Simulation summary

* gas-phase reaction Mg(NCO)2 → Mg(NCO) + NCO: a collision-limit estimate on ωB97M(2)//PBE0-D3(BJ) (remark: not checked against measurements) log₁₀ of the upper-bound high-pressure-limit rate coefficient in s⁻¹ at 200 °C -31.1, log₁₀ of the upper-bound high-pressure-limit rate coefficient in s⁻¹ at 300 °C -22.4, log₁₀ of the upper-bound high-pressure-limit rate coefficient in s⁻¹ at 400 °C -16.3
* gas-phase reaction GaMe2Br → GaMeBr + Me: a collision-limit estimate on ωB97M(2)//PBE0-D3(BJ) (remark: not checked against measurements) log₁₀ of the upper-bound high-pressure-limit rate coefficient in s⁻¹ at 200 °C -16.6, log₁₀ of the upper-bound high-pressure-limit rate coefficient in s⁻¹ at 300 °C -10.5, log₁₀ of the upper-bound high-pressure-limit rate coefficient in s⁻¹ at 400 °C -6.2
* the gas-phase reaction GaCl2(OH) → GaCl(OH) + Cl: a collision-limit estimate on CCSD(T)//PBE0-D3(BJ) (remark: not checked against measurements) log₁₀ of the upper-bound high-pressure-limit rate coefficient in s⁻¹ at 200 °C -28.4, log₁₀ of the upper-bound high-pressure-limit rate coefficient in s⁻¹ at 300 °C -20.5, log₁₀ of the upper-bound high-pressure-limit rate coefficient in s⁻¹ at 400 °C -15.0
* gas-phase reaction AsMe2(nPr) → AsMe2 + nPr: a collision-limit estimate on ωB97M(2)//PBE0-D3(BJ) (remark: not checked against measurements) log₁₀ of the upper-bound high-pressure-limit rate coefficient in s⁻¹ at 200 °C -10.1, log₁₀ of the upper-bound high-pressure-limit rate coefficient in s⁻¹ at 300 °C -4.9, log₁₀ of the upper-bound high-pressure-limit rate coefficient in s⁻¹ at 400 °C -1.3
* gas-phase reaction Si(CH2SiMe3)F3 → SiF3 + CH2SiMe3: a collision-limit estimate on ωB97M-V//PBE0-D3(BJ) (remark: not checked against measurements) log₁₀ of the upper-bound high-pressure-limit rate coefficient in s⁻¹ at 200 °C -28.5, log₁₀ of the upper-bound high-pressure-limit rate coefficient in s⁻¹ at 300 °C -20.0, log₁₀ of the upper-bound high-pressure-limit rate coefficient in s⁻¹ at 400 °C -14.0
* the gas-phase reaction SiH3(dmp) → SiH3 + dmp, dmp: 3-dimethylaminopropyl: a collision-limit estimate on CCSD(T)//PBE0-D3(BJ) (remark: not checked against measurements) log₁₀ of the upper-bound high-pressure-limit rate coefficient in s⁻¹ at 200 °C -19.7, log₁₀ of the upper-bound high-pressure-limit rate coefficient in s⁻¹ at 300 °C -12.8, log₁₀ of the upper-bound high-pressure-limit rate coefficient in s⁻¹ at 400 °C -7.9
* the gas-phase reaction Ti(MeCp)(OH)3 → Ti(MeCp)(OH)2 + OH: a collision-limit estimate on PBE0-D3(BJ) (remark: not checked against measurements) log₁₀ of the upper-bound high-pressure-limit rate coefficient in s⁻¹ at 200 °C -23.9, log₁₀ of the upper-bound high-pressure-limit rate coefficient in s⁻¹ at 300 °C -16.6, log₁₀ of the upper-bound high-pressure-limit rate coefficient in s⁻¹ at 400 °C -11.5
* the gas-phase reaction [Zn(NEt2)2]2 → 2 Zn(NEt2)2: a collision-limit estimate on r2SCAN-D4//PBE0-D3(BJ) (remark: not checked against measurements) log₁₀ of the upper-bound high-pressure-limit rate coefficient in s⁻¹ at 200 °C 6.2, log₁₀ of the upper-bound high-pressure-limit rate coefficient in s⁻¹ at 300 °C 8.6, log₁₀ of the upper-bound high-pressure-limit rate coefficient in s⁻¹ at 400 °C 10.3
* the gas-phase reaction Si(OH) → Si + OH: a collision-limit estimate on r2SCAN-D4//PBE0-D3(BJ) (remark: not checked against measurements) log₁₀ of the upper-bound high-pressure-limit rate coefficient in s⁻¹ at 200 °C -37.6, log₁₀ of the upper-bound high-pressure-limit rate coefficient in s⁻¹ at 300 °C -28.2, log₁₀ of the upper-bound high-pressure-limit rate coefficient in s⁻¹ at 400 °C -21.7
* gas-phase reaction Al(NMe2)3 → Al(NMe2)2 + NMe2: a collision-limit estimate on CCSD(T)//PBE0-D3(BJ) (remark: not checked against measurements) log₁₀ of the upper-bound high-pressure-limit rate coefficient in s⁻¹ at 200 °C -22.4, log₁₀ of the upper-bound high-pressure-limit rate coefficient in s⁻¹ at 300 °C -14.9, log₁₀ of the upper-bound high-pressure-limit rate coefficient in s⁻¹ at 400 °C -9.7
* gas-phase reaction [LuF3]2 → 2 LuF3: a collision-limit estimate on ωB97M-V//PBE0-D3(BJ) (remark: not checked against measurements) log₁₀ of the upper-bound high-pressure-limit rate coefficient in s⁻¹ at 200 °C -10.9, log₁₀ of the upper-bound high-pressure-limit rate coefficient in s⁻¹ at 300 °C -5.7, log₁₀ of the upper-bound high-pressure-limit rate coefficient in s⁻¹ at 400 °C -2.1
* gas-phase reaction Zr(OtBu)4 → Zr(OtBu)3 + OtBu: a collision-limit estimate on r2SCAN-D4//PBE0-D3(BJ) (remark: not checked against measurements) log₁₀ of the upper-bound high-pressure-limit rate coefficient in s⁻¹ at 200 °C -31.0, log₁₀ of the upper-bound high-pressure-limit rate coefficient in s⁻¹ at 300 °C -22.1, log₁₀ of the upper-bound high-pressure-limit rate coefficient in s⁻¹ at 400 °C -15.9
* gas-phase reaction Nb(OH)5 → Nb(OH)4 + OH: a collision-limit estimate on CCSD(T)//PBE0-D3(BJ) (remark: not checked against measurements) log₁₀ of the upper-bound high-pressure-limit rate coefficient in s⁻¹ at 200 °C -27.1, log₁₀ of the upper-bound high-pressure-limit rate coefficient in s⁻¹ at 300 °C -19.2, log₁₀ of the upper-bound high-pressure-limit rate coefficient in s⁻¹ at 400 °C -13.7
* the gas-phase reaction HfF3Cl → HfF2Cl + F: a collision-limit estimate on ωB97M-V//PBE0-D3(BJ) (remark: not checked against measurements) log₁₀ of the upper-bound high-pressure-limit rate coefficient in s⁻¹ at 200 °C -55.7, log₁₀ of the upper-bound high-pressure-limit rate coefficient in s⁻¹ at 300 °C -43.0, log₁₀ of the upper-bound high-pressure-limit rate coefficient in s⁻¹ at 400 °C -34.0
* gas-phase reaction AsMe2(OEt) → AsMe2 + OEt: a collision-limit estimate on PBE0-D3(BJ) (remark: not checked against measurements) log₁₀ of the upper-bound high-pressure-limit rate coefficient in s⁻¹ at 200 °C -11.3, log₁₀ of the upper-bound high-pressure-limit rate coefficient in s⁻¹ at 300 °C -5.9, log₁₀ of the upper-bound high-pressure-limit rate coefficient in s⁻¹ at 400 °C -2.1
* the gas-phase reaction YCp2(NMe2) → YCp2 + NMe2: a collision-limit estimate on PBE0-D3(BJ) (remark: not checked against measurements) log₁₀ of the upper-bound high-pressure-limit rate coefficient in s⁻¹ at 200 °C -16.9, log₁₀ of the upper-bound high-pressure-limit rate coefficient in s⁻¹ at 300 °C -10.4, log₁₀ of the upper-bound high-pressure-limit rate coefficient in s⁻¹ at 400 °C -5.9
* gas-phase reaction SnF2Cl2 → SnFCl2 + F: a collision-limit estimate on CCSD(T)//PBE0-D3(BJ) (remark: not checked against measurements) log₁₀ of the upper-bound high-pressure-limit rate coefficient in s⁻¹ at 200 °C -32.4, log₁₀ of the upper-bound high-pressure-limit rate coefficient in s⁻¹ at 300 °C -23.7, log₁₀ of the upper-bound high-pressure-limit rate coefficient in s⁻¹ at 400 °C -17.6
* gas-phase reaction AlMe(OMe)2 → AlMe(OMe) + OMe: a collision-limit estimate on PBE0-D3(BJ) (remark: not checked against measurements) log₁₀ of the upper-bound high-pressure-limit rate coefficient in s⁻¹ at 200 °C -30.9, log₁₀ of the upper-bound high-pressure-limit rate coefficient in s⁻¹ at 300 °C -22.3, log₁₀ of the upper-bound high-pressure-limit rate coefficient in s⁻¹ at 400 °C -16.2
* the gas-phase reaction LaCp2(SMe) → LaCp2 + SMe: a collision-limit estimate on r2SCAN-D4//PBE0-D3(BJ) (remark: not checked against measurements) log₁₀ of the upper-bound high-pressure-limit rate coefficient in s⁻¹ at 200 °C -21.2, log₁₀ of the upper-bound high-pressure-limit rate coefficient in s⁻¹ at 300 °C -14.4, log₁₀ of the upper-bound high-pressure-limit rate coefficient in s⁻¹ at 400 °C -9.6
* gas-phase reaction Si(OMe)3(iPr-amd) → Si(OMe)3 + iPr-amd, iPr-amd: N,N'-diisopropylacetamidinato: a collision-limit estimate on ωB97M(2)//PBE0-D3(BJ) (remark: not checked against measurements) log₁₀ of the upper-bound high-pressure-limit rate coefficient in s⁻¹ at 200 °C -25.7, log₁₀ of the upper-bound high-pressure-limit rate coefficient in s⁻¹ at 300 °C -17.4, log₁₀ of the upper-bound high-pressure-limit rate coefficient in s⁻¹ at 400 °C -11.6
* gas-phase reaction AlMeF2 → AlMeF + F: a collision-limit estimate on ωB97M-V//PBE0-D3(BJ) (remark: not checked against measurements) log₁₀ of the upper-bound high-pressure-limit rate coefficient in s⁻¹ at 200 °C -55.5, log₁₀ of the upper-bound high-pressure-limit rate coefficient in s⁻¹ at 300 °C -42.7, log₁₀ of the upper-bound high-pressure-limit rate coefficient in s⁻¹ at 400 °C -33.8
* gas-phase reaction BiMe2(CF3) → BiMe2 + CF3: a collision-limit estimate on CCSD(T)//PBE0-D3(BJ) (remark: not checked against measurements) log₁₀ of the upper-bound high-pressure-limit rate coefficient in s⁻¹ at 200 °C -6.1, log₁₀ of the upper-bound high-pressure-limit rate coefficient in s⁻¹ at 300 °C -1.8, log₁₀ of the upper-bound high-pressure-limit rate coefficient in s⁻¹ at 400 °C 1.2
* the gas-phase reaction ZnMe(NEtMe) → ZnMe + NEtMe: a collision-limit estimate on r2SCAN-D4//PBE0-D3(BJ) (remark: not checked against measurements) log₁₀ of the upper-bound high-pressure-limit rate coefficient in s⁻¹ at 200 °C -11.7, log₁₀ of the upper-bound high-pressure-limit rate coefficient in s⁻¹ at 300 °C -6.4, log₁₀ of the upper-bound high-pressure-limit rate coefficient in s⁻¹ at 400 °C -2.7
* the gas-phase reaction AgCl(PH3) → AgCl + PH3: a collision-limit estimate on r2SCAN-D4//PBE0-D3(BJ) (remark: not checked against measurements) log₁₀ of the upper-bound high-pressure-limit rate coefficient in s⁻¹ at 200 °C 1.0, log₁₀ of the upper-bound high-pressure-limit rate coefficient in s⁻¹ at 300 °C 3.9, log₁₀ of the upper-bound high-pressure-limit rate coefficient in s⁻¹ at 400 °C 5.8
* the gas-phase reaction TaI → Ta + I: a collision-limit estimate on PBE0-D3(BJ) (remark: not checked against measurements; spin-orbit coupling is treated only roughly; a ground state's spin is unsure) log₁₀ of the upper-bound high-pressure-limit rate coefficient in s⁻¹ at 200 °C -14.8, log₁₀ of the upper-bound high-pressure-limit rate coefficient in s⁻¹ at 300 °C -9.7, log₁₀ of the upper-bound high-pressure-limit rate coefficient in s⁻¹ at 400 °C -6.2
* gas-phase reaction AlEt3(NH2Me) → AlEt3 + MeNH2: a collision-limit estimate on ωB97M-V//PBE0-D3(BJ) (remark: not checked against measurements) log₁₀ of the upper-bound high-pressure-limit rate coefficient in s⁻¹ at 200 °C 6.1, log₁₀ of the upper-bound high-pressure-limit rate coefficient in s⁻¹ at 300 °C 8.2, log₁₀ of the upper-bound high-pressure-limit rate coefficient in s⁻¹ at 400 °C 9.7
* gas-phase reaction Ni(CO)3(CNMe) → Ni(CO)2(CNMe) + CO, CNMe: methyl isocyanide: a collision-limit estimate on r2SCAN-D4//PBE0-D3(BJ) (remark: not checked against measurements) log₁₀ of the upper-bound high-pressure-limit rate coefficient in s⁻¹ at 200 °C 3.3, log₁₀ of the upper-bound high-pressure-limit rate coefficient in s⁻¹ at 300 °C 5.9, log₁₀ of the upper-bound high-pressure-limit rate coefficient in s⁻¹ at 400 °C 7.7
* the gas-phase reaction ZnHEt → ZnH + Et: a collision-limit estimate on PBE0-D3(BJ) (remark: not checked against measurements) log₁₀ of the upper-bound high-pressure-limit rate coefficient in s⁻¹ at 200 °C -11.1, log₁₀ of the upper-bound high-pressure-limit rate coefficient in s⁻¹ at 300 °C -6.0, log₁₀ of the upper-bound high-pressure-limit rate coefficient in s⁻¹ at 400 °C -2.5
* gas-phase reaction GeMe3Br → GeMe3 + Br: a collision-limit estimate on CCSD(T)//PBE0-D3(BJ) (remark: not checked against measurements) log₁₀ of the upper-bound high-pressure-limit rate coefficient in s⁻¹ at 200 °C -24.8, log₁₀ of the upper-bound high-pressure-limit rate coefficient in s⁻¹ at 300 °C -17.6, log₁₀ of the upper-bound high-pressure-limit rate coefficient in s⁻¹ at 400 °C -12.5
* the gas-phase reaction [Zn(Me-amd)2]2 → 2 Zn(Me-amd)2, Me-amd: N,N'-dimethylacetamidinato: a collision-limit estimate on PBE0-D3(BJ) (remark: not checked against measurements) log₁₀ of the upper-bound high-pressure-limit rate coefficient in s⁻¹ at 200 °C 7.4, log₁₀ of the upper-bound high-pressure-limit rate coefficient in s⁻¹ at 300 °C 9.9, log₁₀ of the upper-bound high-pressure-limit rate coefficient in s⁻¹ at 400 °C 11.6
* gas-phase reaction AlH(NMe2)2 → AlH(NMe2) + NMe2: a collision-limit estimate on r2SCAN-D4//PBE0-D3(BJ) (remark: not checked against measurements) log₁₀ of the upper-bound high-pressure-limit rate coefficient in s⁻¹ at 200 °C -18.8, log₁₀ of the upper-bound high-pressure-limit rate coefficient in s⁻¹ at 300 °C -12.1, log₁₀ of the upper-bound high-pressure-limit rate coefficient in s⁻¹ at 400 °C -7.4
* gas-phase reaction LaCl2(OMe) → LaCl2 + OMe: a collision-limit estimate on ωB97M(2)//PBE0-D3(BJ) (remark: not checked against measurements) log₁₀ of the upper-bound high-pressure-limit rate coefficient in s⁻¹ at 200 °C -36.3, log₁₀ of the upper-bound high-pressure-limit rate coefficient in s⁻¹ at 300 °C -26.8, log₁₀ of the upper-bound high-pressure-limit rate coefficient in s⁻¹ at 400 °C -20.2